First-principles data

Compound	Space group	Method	E<sub>hull</sub> [meV per atom]	E<sub>coh</sub> [eV per atom]	Theoretical density [g/cm3]	Heat of formation with spin-orbit effects included [eV per atom]
RbNa2Tl3Cl6	C2/m	r2SCAN+rVV10	44	3.16	4.58	-1.615